Calculated properties

C on O's site next to W on Hf's site in monoclinic HfO2 in P21/c was studied in r2SCAN (remark: the host may rearrange around C_O–W_Hf(+7); C_O–W_Hf(+7) may not be converged; C_O–W_Hf can rearrange into a lower defect), where its binding energy (positive if they attract) (C_O(+5) + W_Hf(+2) → C_O–W_Hf(+7)) equals -1.46 eV. Within HSE06, the complex formed by yttrium incorporated on the hafnium sublattice and gallium incorporated on the hafnium sublattice in ordered Hf₀.₅Zr₀.₅O₂ in No. 7 (ordered alloy phase) (remark: some electrons of Ga_Hf–Y_Hf(-4) may be the host's own; the host may rearrange around Ga_Hf–Y_Hf(-4); some electrons of Ga_Hf(-3) may be the host's own; the host may rearrange around Ga_Hf(-3)) is found to have a binding energy (positive if they attract) (Fermi level at the conduction band's bottom) of -0.39 eV. Al on Ga's site next to Ca on Ga's site in wurtzite GaN in P63mc was studied in HSE06, where its binding energy (positive if they attract) (Al_Ga(0) + Ca_Ga(+1) → Al_Ga–Ca_Ga(+1)) equals 0.07 eV, its binding energy (positive if they attract) (Al_Ga(0) + Ca_Ga(0) → Al_Ga–Ca_Ga(0)) equals 0.05 eV and its binding energy (positive if they attract) (Al_Ga(0) + Ca_Ga(-1) → Al_Ga–Ca_Ga(-1)) equals 0.05 eV. F on O's site next to F on O's site in rutile TiO2 in P42/mnm was studied in HSE06 (remark: sensitive to the host's soft mode), where its binding energy (positive if they attract) (F_O(+1) + F_O(+1) → F_O–F_O(+2)) equals 0.07 eV and its binding energy (positive if they attract) (F_O(0) + F_O(0) → F_O–F_O(0)) equals 0.03 eV. The complex formed by scandium incorporated on the magnesium sublattice and lithium incorporated on the magnesium sublattice in MgO (magnesium monoxide) was studied in r2SCAN, where its binding energy (positive if they attract) (Li_Mg(-1) + Sc_Mg(+1) → Li_Mg–Sc_Mg(0)) equals 0.54 eV. Within HSE06, the complex formed by an oxygen vacancy and titanium incorporated on the gallium sublattice in monoclinic gallia is found to have a binding energy (positive if they attract) (Fermi level at the host's own trapped hole's level) of -0.73 eV, a binding energy (positive if they attract) (Fermi level at mid-gap) of -0.73 eV, a binding energy (positive if they attract) (Fermi level at the conduction band's bottom) of -0.18 eV and a binding energy (positive if they attract) (between neutral defects) of -0.18 eV. The complex formed by silicon incorporated on the lanthanum sublattice and nitrogen incorporated on the oxygen sublattice in A-lanthanum(III) oxide was studied in PBE0, where its binding energy (positive if they attract) (N_O(-1) + Si_La(+1) → N_O–Si_La(0)) equals 0.58 eV and its binding energy (positive if they attract) (N_O(-1) + Si_La(-1) → N_O–Si_La(-2)) equals 0.39 eV. Within PBE0, the complex formed by a nitrogen vacancy and yttrium incorporated on the aluminum sublattice in AlN (aluminium nitride) is found to have a binding energy (positive if they attract) (Y_Al(0) + v_N(+3) → Y_Al–v_N(+3)) of 1.14 eV, a binding energy (positive if they attract) (Y_Al(0) + v_N(+2) → Y_Al–v_N(+2)) of 1.14 eV, a binding energy (positive if they attract) (Y_Al(0) + v_N(+1) → Y_Al–v_N(+1)) of 0.83 eV, a binding energy (positive if they attract) (Y_Al(0) + v_N(0) → Y_Al–v_N(0)) of 1.32 eV, a binding energy (positive if they attract) (Y_Al(0) + v_N(-1) → Y_Al–v_N(-1)) of 1.75 eV and a binding energy (positive if they attract) (Y_Al(0) + v_N(-2) → Y_Al–v_N(-2)) of 1.97 eV. The complex formed by an indium vacancy and a phosphorus-on-indium antisite defect in InP (indium monophosphide) was studied in r2SCAN (remark: P_In–v_In(+1) can rearrange into a lower defect; P_In–v_In can rearrange into a lower defect; v_In can rearrange into a lower defect), where its binding energy (positive if they attract) (P_In(+2) + v_In(-1) → P_In–v_In(+1)) equals 1.05 eV. Within HSE06, the phosphorus–vacancy pair (E center) in Si (elemental silicon) is found to have a binding energy (positive if they attract) (P_Si(+1) + v_Si(0) → P_Si–v_Si(+1)) of 0.73 eV and a binding energy (positive if they attract) (P_Si(+1) + v_Si(-1) → P_Si–v_Si(0)) of 1.26 eV. Al on Zn's site next to interstitial F in InGaZnO4 in P2/m (an ordered alloy) was studied in HSE06 (remark: the host may rearrange around Al_Zn–F_i(+1); F_i can rearrange into a lower defect), where its binding energy (positive if they attract) (Fermi level at the valence band's top) equals -0.12 eV. P on Ge's site next to Sb on Ge's site in diamond-cubic Ge in Fd-3m was studied in HSE06, where its binding energy (positive if they attract) (Fermi level at the valence band's top) equals -0.43 eV, its binding energy (positive if they attract) (Fermi level at mid-gap) equals -0.43 eV, its binding energy (positive if they attract) (Fermi level at the conduction band's bottom) equals 0.25 eV and its binding energy (positive if they attract) (between neutral defects) equals 0.25 eV.